First-principles data

When Ga-Zn-O in the amorphous phase (Ga:Zn at. ratio 2:1) (pristine structure from quench run 5) is calculated with r2SCAN ΔSCF (remark: such values missed their lab check; a learned potential made the glass), the change in the site-averaged binding-energy spacing ΔE_B(O 1s − Ga 2p) on going from crystalline β-Ga₂O₃ to the sample is -0.07 eV and the Δ[E_B(O 1s) − E_B(Zn 2p)] (mean binding energies, relative to crystalline ZnO) is -0.11 eV.